Relaxed structures from a DFT study of CH2 adsorbed on Si-terminated TaSi2(10-12) precovered with 7.9 CH3 per nm²

They can include metastable forms and reference structures, such as a clean host or a free molecule. Learned potentials proposed many of the starting structures, and made any amorphous part.

A slab (C13H38Si60Ta27), relaxed in rev-vdW-DF2 with the first 45 atoms held:
138
Lattice="14.3049 0 0 -4.6427 10.6756 0 0 0 25" pbc="T T F"
Si 10.787 1.638 6
Si 6.519 2.264 6.038
Si -0.298 5.197 6
Si 9.74 5.822 6.038
Si 2.923 8.755 6
Si -1.344 9.381 6.038
Si 13.721 0.529 6.488
Si 2.636 4.087 6.488
Si 5.857 7.646 6.488
Ta 8.317 0.564 6.88
Si 4.068 1.101 6.86
Ta 11.538 4.123 6.88
Si 7.289 4.66 6.86
Ta 0.454 7.681 6.88
Si 10.509 8.218 6.86
Ta 0.257 3.004 7.31
Ta 3.478 6.563 7.31
Ta 6.698 10.121 7.31
Ta 1.67 0.107 7.74
Ta 4.891 3.665 7.74
Ta 8.112 7.224 7.74
Si 9.069 3.049 7.759
Si -2.015 6.607 7.759
Si 1.205 10.166 7.759
Si 12.182 1.921 8.132
Si 1.098 5.48 8.132
Si 4.319 9.038 8.132
Si 6.761 2.045 8.581
Si 2.493 2.671 8.62
Si 9.981 5.604 8.581
Si 5.714 6.229 8.62
Si -1.103 9.162 8.581
Si 8.935 9.788 8.62
Si 9.695 0.936 9.069
Si -1.389 4.494 9.069
Si 1.831 8.053 9.069
Si 0.042 1.508 9.442
Si 3.263 5.067 9.442
Si 6.483 8.625 9.442
Ta 4.291 0.971 9.461
Ta 7.512 4.53 9.461
Ta 10.733 8.088 9.461
Ta 10.536 3.411 9.891
Ta -0.548 6.97 9.891
Ta 2.672 10.528 9.891
Ta 11.947 0.513 10.342
Si 5.039 3.466 10.272
Ta 0.868 4.088 10.319
Si 8.257 7.002 10.301
Ta 4.07 7.628 10.28
Si -2.805 10.567 10.292
Si 8.187 2.317 10.666
Si 11.425 5.878 10.665
Si 0.329 9.421 10.699
Si 1.689 6.649 11.148
Si 4.94 10.189 11.14
Si 5.953 6.061 11.176
Si 9.162 9.615 11.249
Si 2.692 2.502 11.28
Si 12.762 3.079 11.278
Si 8.902 4.907 11.623
Si 5.664 1.396 11.739
Si -2.211 8.495 11.882
Ta 0.326 1.41 11.971
Ta 3.542 4.998 11.956
Ta 6.766 8.49 12.034
Si 10.356 1.925 12.186
Si -0.769 5.552 12.192
Si 2.534 9.021 12.217
Ta 3.31 0.255 12.31
Ta 6.516 3.818 12.288
Ta 9.747 7.367 12.289
Ta 7.946 0.855 12.758
Ta 11.087 4.5 12.791
Si 1.19 4.201 12.926
Si 4.368 7.388 12.879
Ta 0.12 8.027 12.921
Si 12.258 0.43 13.05
Si 4.191 2.801 13.216
Si -3.701 9.943 13.283
Si 8.726 3.242 13.517
Si 0.961 10.396 13.522
Si 6.505 6.078 13.695
Si -2.341 6.805 13.747
Si 4.905 9.665 13.71
Si 2.155 6.503 13.756
C 7.927 7.382 13.784
H 8.815 6.702 14.023
H 11.939 3.008 14.145
Si 0.075 2.612 14.286
H -1.468 4.553 14.672
H 7.856 7.997 14.699
H 7.613 0.922 14.844
C 12.74 3.465 14.79
H 10.437 4.841 14.817
C 6.585 0.438 15.002
C 12.03 0.459 14.97
C 9.573 4.127 14.993
C 3.977 2.555 15.107
H 11.044 0.861 15.245
C 0.186 8.165 15.236
C -3.845 9.674 15.171
H 7.46 10.102 15.339
H 3.747 1.529 15.424
H 12.799 1.043 15.484
H 6.029 1.215 15.534
H 3.175 3.218 15.451
H 8.836 4.788 15.474
C 5.946 5.9 15.524
H 9.933 8.757 15.458
H 4.908 2.879 15.596
H 5.241 5.066 15.621
C 2.407 6.041 15.597
H -0.579 8.886 15.572
C 4.844 9.344 15.618
H -2.832 9.649 15.603
H -4.37 10.53 15.607
H 9.94 3.389 15.721
H 3.2 5.292 15.695
C -2.525 6.815 15.672
H -0.036 7.207 15.725
H 1.142 8.504 15.661
H 2.166 10.285 15.688
H 12.421 3.277 15.828
H 10.722 6.653 15.925
H 3.993 8.692 15.864
H 1.678 1.641 16.037
C 0.819 2.318 16.021
H 1.474 5.631 16.011
H 5.494 6.798 15.961
H 5.761 8.86 15.983
H 6.85 5.653 16.107
H -1.943 5.986 16.106
H 2.683 6.919 16.201
H -2.191 7.734 16.16
H 4.721 10.293 16.161
H 1.12 3.282 16.463
H 0.04 1.897 16.676

A slab (C13H38Si60Ta27), relaxed in rev-vdW-DF2 with the first 45 atoms held:
138
Lattice="14.3049 0 0 -4.6427 10.6756 0 0 0 25" pbc="T T F"
Si 10.787 1.638 6
Si 6.519 2.264 6.038
Si -0.298 5.197 6
Si 9.74 5.822 6.038
Si 2.923 8.755 6
Si -1.344 9.381 6.038
Si 13.721 0.529 6.488
Si 2.636 4.087 6.488
Si 5.857 7.646 6.488
Ta 8.317 0.564 6.88
Si 4.068 1.101 6.86
Ta 11.538 4.123 6.88
Si 7.289 4.66 6.86
Ta 0.454 7.681 6.88
Si 10.509 8.218 6.86
Ta 0.257 3.004 7.31
Ta 3.478 6.563 7.31
Ta 6.698 10.121 7.31
Ta 1.67 0.107 7.74
Ta 4.891 3.665 7.74
Ta 8.112 7.224 7.74
Si 9.069 3.049 7.759
Si -2.015 6.607 7.759
Si 1.205 10.166 7.759
Si 12.182 1.921 8.132
Si 1.098 5.48 8.132
Si 4.319 9.038 8.132
Si 6.761 2.045 8.581
Si 2.493 2.671 8.62
Si 9.981 5.604 8.581
Si 5.714 6.229 8.62
Si -1.103 9.162 8.581
Si 8.935 9.788 8.62
Si 9.695 0.936 9.069
Si -1.389 4.494 9.069
Si 1.831 8.053 9.069
Si 0.042 1.508 9.442
Si 3.263 5.067 9.442
Si 6.483 8.625 9.442
Ta 4.291 0.971 9.461
Ta 7.512 4.53 9.461
Ta 10.733 8.088 9.461
Ta 10.536 3.411 9.891
Ta -0.548 6.97 9.891
Ta 2.672 10.528 9.891
Ta 11.947 0.478 10.249
Si 5.057 3.479 10.304
Ta 0.879 4.095 10.327
Si 8.262 7.015 10.321
Ta 4.073 7.632 10.255
Si -2.821 10.55 10.3
Si 8.171 2.316 10.668
Si 11.418 5.886 10.667
Si 0.322 9.421 10.688
Si 12.796 3.09 11.233
Si 5.904 6.04 11.244
Si 1.68 6.666 11.154
Si 4.923 10.189 11.16
Si 2.697 2.501 11.284
Si 9.137 9.573 11.303
Si 5.677 1.403 11.714
Si 8.841 4.939 11.759
Si -2.196 8.473 11.841
Ta 3.499 4.997 11.944
Ta 0.325 1.405 11.983
Ta 6.687 8.497 12.013
Si 10.342 1.921 12.125
Si -0.722 5.533 12.187
Si 2.487 9.018 12.193
Ta 3.326 0.251 12.305
Ta 6.544 3.805 12.369
Ta 9.799 7.288 12.362
Ta 11.123 4.456 12.719
Si 12.292 0.695 12.837
Ta 7.942 0.852 12.755
Si 4.292 7.506 12.84
Ta 0.112 8.041 12.915
Si 1.142 4.157 12.97
Si 4.183 2.817 13.231
Si -3.626 9.908 13.277
Si 7.412 6.352 13.353
Si 0.958 10.414 13.517
Si 8.869 3.122 13.634
Si -2.22 6.703 13.713
Si 2.159 6.476 13.757
H 7.528 9.059 13.827
Si 4.965 9.803 13.887
C 6.915 10.034 13.964
Si -0.066 2.543 14.309
H -1.861 4.303 14.348
H 6.098 4.169 14.408
H 9.602 7.564 14.529
H 11.711 2.613 14.627
C 6.397 5.25 14.606
C 8.732 6.888 14.73
H 7.622 0.913 14.829
C 12.547 3.295 14.841
H 5.431 5.735 14.813
C 6.542 0.548 14.976
H 7.126 10.177 15.039
C 3.833 2.596 15.111
C 0.21 8.22 15.236
C -3.708 9.736 15.187
H 2.913 3.141 15.349
H 9.126 6.059 15.326
H 6.016 1.419 15.379
H 3.721 1.549 15.43
H 8.084 7.516 15.366
C 9.139 3.303 15.541
H 6.99 5.169 15.527
H 9.618 10.096 15.541
C 2.47 6.037 15.599
C -2.254 6.473 15.632
H 1.144 8.64 15.639
H -3.555 8.722 15.569
H -0.61 8.872 15.585
H -2.935 10.382 15.626
H 4.646 3.052 15.701
H 3.356 5.392 15.685
H 0.094 7.251 15.737
C 4.671 9.162 15.677
H 3.632 8.839 15.831
H 2.028 10.471 15.767
H 9.713 2.42 15.864
H 12.509 3.548 15.913
H 9.688 4.195 15.875
H -1.39 5.861 15.927
H 5.334 8.315 15.92
H 1.604 5.498 16.015
H 11.138 5.951 15.953
H 1.561 1.703 16.127
C 0.603 2.223 16.066
H 8.167 3.276 16.059
H 2.629 6.938 16.207
H -2.177 7.419 16.183
H 4.881 9.982 16.387
H -0.15 1.622 16.604
H 0.689 3.185 16.598

A slab (C13H38Si60Ta27), relaxed in rev-vdW-DF2 with the first 45 atoms held:
138
Lattice="14.3049 0 0 -4.6427 10.6756 0 0 0 25" pbc="T T F"
Si 10.787 1.638 6
Si 6.519 2.264 6.038
Si -0.298 5.197 6
Si 9.74 5.822 6.038
Si 2.923 8.755 6
Si -1.344 9.381 6.038
Si 13.721 0.529 6.488
Si 2.636 4.087 6.488
Si 5.857 7.646 6.488
Ta 8.317 0.564 6.88
Si 4.068 1.101 6.86
Ta 11.538 4.123 6.88
Si 7.289 4.66 6.86
Ta 0.454 7.681 6.88
Si 10.509 8.218 6.86
Ta 0.257 3.004 7.31
Ta 3.478 6.563 7.31
Ta 6.698 10.121 7.31
Ta 1.67 0.107 7.74
Ta 4.891 3.665 7.74
Ta 8.112 7.224 7.74
Si 9.069 3.049 7.759
Si -2.015 6.607 7.759
Si 1.205 10.166 7.759
Si 12.182 1.921 8.132
Si 1.098 5.48 8.132
Si 4.319 9.038 8.132
Si 6.761 2.045 8.581
Si 2.493 2.671 8.62
Si 9.981 5.604 8.581
Si 5.714 6.229 8.62
Si -1.103 9.162 8.581
Si 8.935 9.788 8.62
Si 9.695 0.936 9.069
Si -1.389 4.494 9.069
Si 1.831 8.053 9.069
Si 0.042 1.508 9.442
Si 3.263 5.067 9.442
Si 6.483 8.625 9.442
Ta 4.291 0.971 9.461
Ta 7.512 4.53 9.461
Ta 10.733 8.088 9.461
Ta 10.536 3.411 9.891
Ta -0.548 6.97 9.891
Ta 2.672 10.528 9.891
Ta 11.947 0.513 10.342
Si 5.039 3.466 10.272
Ta 0.868 4.088 10.319
Si 8.256 7.002 10.301
Ta 4.07 7.628 10.279
Si -2.805 10.567 10.292
Si 8.187 2.317 10.666
Si 11.425 5.878 10.665
Si 0.329 9.421 10.699
Si 1.689 6.648 11.147
Si 4.94 10.189 11.14
Si 5.954 6.061 11.176
Si 9.162 9.615 11.248
Si 2.692 2.503 11.28
Si 12.761 3.08 11.278
Si 8.902 4.907 11.623
Si 5.664 1.396 11.739
Si -2.211 8.496 11.882
Ta 0.326 1.411 11.971
Ta 3.542 4.998 11.956
Ta 6.766 8.49 12.033
Si 10.356 1.926 12.185
Si -0.769 5.553 12.19
Si 2.534 9.021 12.217
Ta 3.31 0.255 12.311
Ta 6.516 3.818 12.289
Ta 9.746 7.367 12.288
Ta 7.945 0.855 12.758
Ta 11.087 4.501 12.791
Si 1.19 4.203 12.926
Si 4.369 7.387 12.878
Ta 0.12 8.027 12.92
Si 12.259 0.434 13.048
Si 4.191 2.801 13.216
Si -3.702 9.944 13.283
Si 8.726 3.241 13.517
Si 0.96 10.396 13.522
Si 6.503 6.078 13.696
Si -2.342 6.806 13.746
Si 4.902 9.663 13.71
Si 2.156 6.504 13.755
C 7.926 7.383 13.784
H 8.813 6.702 14.022
H 11.937 3.008 14.149
Si 0.074 2.614 14.285
H -1.468 4.558 14.657
H 7.855 7.998 14.698
H 7.613 0.923 14.844
C 12.74 3.471 14.787
H 10.435 4.839 14.821
C 6.586 0.437 15.002
C 12.018 0.467 14.967
C 9.57 4.125 14.995
C 3.976 2.556 15.107
H 11.028 0.865 15.234
C 0.185 8.163 15.236
C -3.853 9.677 15.17
H 7.452 10.112 15.34
H 3.745 1.53 15.425
H 12.78 1.058 15.484
H 6.029 1.214 15.535
H 3.175 3.22 15.451
H 8.832 4.784 15.476
C 5.948 5.903 15.526
H 9.931 8.756 15.457
H 4.907 2.88 15.597
H 5.26 5.056 15.63
C 2.413 6.044 15.596
H -0.579 8.884 15.572
C 4.843 9.342 15.618
H -2.843 9.663 15.608
H -4.389 10.53 15.599
H 9.937 3.386 15.722
H 3.211 5.3 15.692
C -2.528 6.821 15.67
H -0.036 7.205 15.725
H 1.142 8.502 15.66
H 2.168 10.284 15.687
H 12.425 3.295 15.828
H 10.718 6.659 15.923
H 3.992 8.69 15.865
H 1.676 1.644 16.037
C 0.816 2.319 16.02
H 1.482 5.628 16.012
H 5.478 6.795 15.957
H 5.76 8.857 15.982
H 6.857 5.679 16.112
H -1.947 5.993 16.106
H 2.684 6.923 16.2
H -2.195 7.74 16.156
H 4.721 10.29 16.162
H 1.114 3.282 16.465
H 0.037 1.894 16.674

A slab (C13H38Si60Ta27), relaxed in rev-vdW-DF2 with the first 45 atoms held:
138
Lattice="14.3049 0 0 -4.6427 10.6756 0 0 0 25" pbc="T T F"
Si 10.787 1.638 6
Si 6.519 2.264 6.038
Si -0.298 5.197 6
Si 9.74 5.822 6.038
Si 2.923 8.755 6
Si -1.344 9.381 6.038
Si 13.721 0.529 6.488
Si 2.636 4.087 6.488
Si 5.857 7.646 6.488
Ta 8.317 0.564 6.88
Si 4.068 1.101 6.86
Ta 11.538 4.123 6.88
Si 7.289 4.66 6.86
Ta 0.454 7.681 6.88
Si 10.509 8.218 6.86
Ta 0.257 3.004 7.31
Ta 3.478 6.563 7.31
Ta 6.698 10.121 7.31
Ta 1.67 0.107 7.74
Ta 4.891 3.665 7.74
Ta 8.112 7.224 7.74
Si 9.069 3.049 7.759
Si -2.015 6.607 7.759
Si 1.205 10.166 7.759
Si 12.182 1.921 8.132
Si 1.098 5.48 8.132
Si 4.319 9.038 8.132
Si 6.761 2.045 8.581
Si 2.493 2.671 8.62
Si 9.981 5.604 8.581
Si 5.714 6.229 8.62
Si -1.103 9.162 8.581
Si 8.935 9.788 8.62
Si 9.695 0.936 9.069
Si -1.389 4.494 9.069
Si 1.831 8.053 9.069
Si 0.042 1.508 9.442
Si 3.263 5.067 9.442
Si 6.483 8.625 9.442
Ta 4.291 0.971 9.461
Ta 7.512 4.53 9.461
Ta 10.733 8.088 9.461
Ta 10.536 3.411 9.891
Ta -0.548 6.97 9.891
Ta 2.672 10.528 9.891
Ta 11.947 0.477 10.248
Si 5.046 3.465 10.298
Ta 0.881 4.096 10.329
Si 8.295 7.025 10.336
Ta 4.079 7.638 10.264
Si -2.826 10.543 10.305
Si 8.17 2.315 10.664
Si 11.414 5.895 10.684
Si 0.32 9.418 10.688
Si 12.799 3.09 11.233
Si 5.883 6.028 11.214
Si 1.683 6.665 11.155
Si 4.913 10.212 11.164
Si 2.695 2.501 11.293
Si 9.141 9.55 11.311
Si 5.676 1.401 11.705
Si 8.857 4.923 11.775
Ta 3.5 4.993 11.947
Si -2.214 8.465 11.873
Ta 0.323 1.398 11.98
Ta 6.664 8.537 11.999
Si 10.344 1.919 12.122
Si -0.72 5.533 12.185
Si 2.484 9.023 12.189
Ta 3.335 0.251 12.302
Ta 6.538 3.803 12.342
Ta 9.762 7.274 12.509
Ta 11.132 4.455 12.726
Si 12.289 0.678 12.829
Ta 7.935 0.864 12.759
Si 4.289 7.513 12.847
Ta 0.12 8.043 12.916
Si 1.141 4.146 12.972
Si 7.322 6.32 13.136
Si 4.197 2.822 13.243
Si -3.59 9.924 13.296
Si 0.96 10.419 13.515
Si 8.873 3.119 13.625
Si -2.194 6.681 13.748
Si 2.162 6.466 13.758
H 7.52 9.057 13.848
Si 4.953 9.802 13.892
C 6.907 10.027 13.961
Si -0.056 2.52 14.314
H -1.834 4.276 14.331
H 11.712 2.586 14.542
H 6.306 4.271 14.477
C 6.593 5.363 14.63
H 7.617 0.937 14.826
C 12.54 3.258 14.809
C 9.276 7.305 14.815
H 5.652 5.842 14.941
C 6.538 0.563 14.972
H 7.109 10.194 15.034
C 3.854 2.635 15.129
H 8.365 7.845 15.129
H 9.172 6.28 15.205
C 0.27 8.234 15.232
C -3.235 9.884 15.169
H 2.048 0.069 15.404
H 6.007 1.431 15.371
H 2.927 3.171 15.358
H 10.088 7.745 15.4
H 3.763 1.597 15.478
C 9.14 3.37 15.519
H 7.302 5.335 15.468
H -2.699 8.975 15.462
C 2.499 6.031 15.595
H 1.22 8.64 15.612
H -0.528 8.9 15.604
H 4.664 3.122 15.697
H 3.41 5.421 15.666
C -2.122 6.364 15.652
H 0.151 7.269 15.737
C 4.667 9.173 15.685
H 9.56 4.341 15.816
H 3.634 8.834 15.843
H -4.153 9.967 15.771
H 2.03 10.489 15.765
H 9.827 2.581 15.862
H 12.459 3.487 15.883
H -1.211 5.788 15.868
H 5.346 8.342 15.936
H 8.182 3.231 16.046
H 1.659 5.455 16.015
H 11.312 5.779 15.976
C 0.573 2.252 16.094
H 1.572 1.828 16.211
H 2.63 6.933 16.208
H -2.078 7.279 16.256
H 4.864 10.004 16.386
H -0.144 1.581 16.596
H 0.538 3.218 16.624

A slab (C13H38Si60Ta27), relaxed in rev-vdW-DF2 with the first 45 atoms held:
138
Lattice="14.3049 0 0 -4.6427 10.6756 0 0 0 25" pbc="T T F"
Si 10.787 1.638 6
Si 6.519 2.264 6.038
Si -0.298 5.197 6
Si 9.74 5.822 6.038
Si 2.923 8.755 6
Si -1.344 9.381 6.038
Si 13.721 0.529 6.488
Si 2.636 4.087 6.488
Si 5.857 7.646 6.488
Ta 8.317 0.564 6.88
Si 4.068 1.101 6.86
Ta 11.538 4.123 6.88
Si 7.289 4.66 6.86
Ta 0.454 7.681 6.88
Si 10.509 8.218 6.86
Ta 0.257 3.004 7.31
Ta 3.478 6.563 7.31
Ta 6.698 10.121 7.31
Ta 1.67 0.107 7.74
Ta 4.891 3.665 7.74
Ta 8.112 7.224 7.74
Si 9.069 3.049 7.759
Si -2.015 6.607 7.759
Si 1.205 10.166 7.759
Si 12.182 1.921 8.132
Si 1.098 5.48 8.132
Si 4.319 9.038 8.132
Si 6.761 2.045 8.581
Si 2.493 2.671 8.62
Si 9.981 5.604 8.581
Si 5.714 6.229 8.62
Si -1.103 9.162 8.581
Si 8.935 9.788 8.62
Si 9.695 0.936 9.069
Si -1.389 4.494 9.069
Si 1.831 8.053 9.069
Si 0.042 1.508 9.442
Si 3.263 5.067 9.442
Si 6.483 8.625 9.442
Ta 4.291 0.971 9.461
Ta 7.512 4.53 9.461
Ta 10.733 8.088 9.461
Ta 10.536 3.411 9.891
Ta -0.548 6.97 9.891
Ta 2.672 10.528 9.891
Ta 11.974 0.519 10.346
Si 5.052 3.458 10.296
Ta 0.875 4.07 10.303
Si 8.305 7.04 10.329
Ta 4.085 7.633 10.268
Si -2.832 10.557 10.305
Si 8.175 2.328 10.667
Si 11.403 5.897 10.675
Si 0.314 9.436 10.671
Si 4.914 10.225 11.127
Si 5.902 6.013 11.193
Si 1.688 6.649 11.197
Si 2.695 2.498 11.293
Si 12.782 3.069 11.256
Si 9.094 9.587 11.472
Si 5.657 1.404 11.737
Si 8.86 4.931 11.768
Ta 3.514 4.99 11.942
Si -2.242 8.489 11.87
Ta 0.329 1.422 11.974
Ta 6.638 8.532 11.958
Si -0.73 5.528 12.12
Si 2.503 9.031 12.122
Si 10.362 1.877 12.181
Ta 3.334 0.236 12.3
Ta 6.545 3.8 12.344
Ta 9.746 7.286 12.519
Ta 7.923 0.857 12.745
Ta 11.126 4.458 12.734
Si 4.296 7.518 12.845
Ta 0.124 8.015 12.813
Si 1.144 4.227 12.938
Si 12.016 0.202 13.126
Si 7.315 6.344 13.132
Si 4.217 2.832 13.225
Si -3.599 10.006 13.345
Si 0.98 10.349 13.503
Si 8.86 3.124 13.585
Si -2.202 6.714 13.655
Si 4.979 9.736 13.716
H 11.78 2.77 14.197
Si 2.704 6.136 14.166
Si -0.018 2.65 14.291
H -1.753 4.452 14.42
H 6.29 4.293 14.48
C 6.636 5.367 14.628
C 1.225 7.227 14.586
C 12.556 3.376 14.712
H 7.636 0.876 14.842
C 9.284 7.355 14.809
C 12.238 0.293 15.045
C 6.61 0.385 14.99
H 5.737 5.882 14.988
H 8.373 7.932 15.047
C 3.888 2.423 15.067
H 9.146 6.352 15.244
H 0.618 6.537 15.199
C -3.331 9.97 15.235
H 3.688 1.361 15.276
H 1.612 7.994 15.286
H 13.163 0.771 15.374
H 3.025 3.015 15.385
H 7.38 5.311 15.432
H 10.091 7.808 15.387
H 7.61 9.929 15.402
H 1.787 0.246 15.499
H 11.384 0.801 15.518
H 6.034 1.146 15.525
C 9.253 3.428 15.451
H -2.656 9.159 15.529
C -1.846 6.766 15.551
C 4.962 9.286 15.594
H 4.75 2.739 15.676
H 9.764 4.375 15.685
H 2.195 10.223 15.666
H 9.896 2.601 15.787
H 12.308 3.371 15.785
H -1.177 5.925 15.786
H 5.766 8.575 15.842
H 4 8.81 15.836
H -4.26 9.879 15.813
H 4.181 4.934 15.922
C 3.343 5.637 15.893
H -1.34 7.68 15.89
H 8.32 3.39 16.034
C 0.617 2.557 16.101
H -2.777 6.633 16.121
H 5.07 10.177 16.231
H 1.585 2.081 16.268
H 3.638 6.558 16.424
H 0.664 3.587 16.494
H 2.502 5.199 16.455
H -0.129 2.017 16.707

A slab (C12H36Si60Ta27), relaxed in rev-vdW-DF2 with the first 45 atoms held:
135
Lattice="14.3049 0 0 -4.6427 10.6756 0 0 0 25" pbc="T T F"
Si 10.787 1.638 6
Si 6.519 2.264 6.038
Si -0.298 5.197 6
Si 9.74 5.822 6.038
Si 2.923 8.755 6
Si -1.344 9.381 6.038
Si 13.721 0.529 6.488
Si 2.636 4.087 6.488
Si 5.857 7.646 6.488
Ta 8.317 0.564 6.88
Si 4.068 1.101 6.86
Ta 11.538 4.123 6.88
Si 7.289 4.66 6.86
Ta 0.454 7.681 6.88
Si 10.509 8.218 6.86
Ta 0.257 3.004 7.31
Ta 3.478 6.563 7.31
Ta 6.698 10.121 7.31
Ta 1.67 0.107 7.74
Ta 4.891 3.665 7.74
Ta 8.112 7.224 7.74
Si 9.069 3.049 7.759
Si -2.015 6.607 7.759
Si 1.205 10.166 7.759
Si 12.182 1.921 8.132
Si 1.098 5.48 8.132
Si 4.319 9.038 8.132
Si 6.761 2.045 8.581
Si 2.493 2.671 8.62
Si 9.981 5.604 8.581
Si 5.714 6.229 8.62
Si -1.103 9.162 8.581
Si 8.935 9.788 8.62
Si 9.695 0.936 9.069
Si -1.389 4.494 9.069
Si 1.831 8.053 9.069
Si 0.042 1.508 9.442
Si 3.263 5.067 9.442
Si 6.483 8.625 9.442
Ta 4.291 0.971 9.461
Ta 7.512 4.53 9.461
Ta 10.733 8.088 9.461
Ta 10.536 3.411 9.891
Ta -0.548 6.97 9.891
Ta 2.672 10.528 9.891
Ta 11.945 0.486 10.255
Si 5.054 3.477 10.304
Ta 0.878 4.093 10.331
Si 8.276 7.011 10.314
Ta 4.08 7.641 10.268
Si -2.82 10.556 10.304
Si 8.184 2.323 10.664
Si 11.421 5.881 10.669
Si 0.328 9.418 10.69
Si 4.926 10.193 11.123
Si 12.78 3.045 11.246
Si 5.905 6.03 11.243
Si 1.685 6.666 11.154
Si 2.678 2.496 11.302
Si 9.117 9.568 11.359
Si 5.673 1.403 11.717
Si 8.851 4.928 11.76
Si -2.196 8.47 11.846
Ta 3.504 4.999 11.948
Ta 0.302 1.38 11.992
Ta 6.698 8.498 11.984
Si 10.377 1.87 12.15
Si -0.727 5.528 12.172
Si 2.515 9.014 12.216
Ta 3.332 0.246 12.308
Ta 6.551 3.797 12.363
Ta 9.801 7.281 12.37
Ta 7.942 0.854 12.736
Ta 11.129 4.447 12.726
Si 12.17 0.313 12.899
Si 4.336 7.503 12.859
Ta 0.125 8.031 12.919
Si 1.145 4.181 12.987
Si 4.19 2.813 13.238
Si -3.613 9.911 13.289
Si 7.431 6.384 13.355
Si 0.975 10.41 13.518
Si 8.885 3.112 13.607
Si -2.212 6.696 13.717
Si 5.154 9.9 13.706
Si 2.174 6.489 13.764
Si -0.056 2.537 14.308
H -1.819 4.305 14.34
H 11.745 2.583 14.394
H 6.128 4.186 14.399
H 9.599 7.662 14.518
C 6.452 5.257 14.609
C 8.741 6.975 14.726
H 7.657 0.907 14.815
C 12.531 3.263 14.764
H 5.499 5.75 14.851
C 6.6 0.491 14.982
C 3.872 2.597 15.124
C 0.197 8.206 15.236
C -3.665 9.741 15.196
H 8.064 7.627 15.305
H 3.728 1.553 15.438
H 2.978 3.173 15.388
H 9.131 6.182 15.374
H 6.068 1.32 15.461
C 9.164 3.309 15.509
H 7.067 5.151 15.513
C 2.556 6.13 15.609
C -2.247 6.433 15.632
H 1.127 8.627 15.646
H -3.413 8.748 15.58
H -0.627 8.855 15.581
C 5.371 9.571 15.586
H 9.632 10.007 15.55
H -2.954 10.462 15.624
H 4.717 3.017 15.695
H 3.408 5.44 15.686
H 0.08 7.236 15.733
H 2.138 10.369 15.717
H 9.802 2.469 15.826
H 12.375 3.415 15.843
H 9.652 4.239 15.832
H 6.111 8.781 15.78
H -1.388 5.807 15.915
H 11.141 5.909 15.939
H 8.201 3.219 16.036
H 4.41 9.264 16.031
C 0.591 2.264 16.079
H 1.691 5.678 16.118
H 2.81 7.063 16.136
H 5.701 10.494 16.09
H 1.573 1.794 16.164
H -2.167 7.363 16.207
H -0.141 1.625 16.601
H 0.617 3.231 16.608
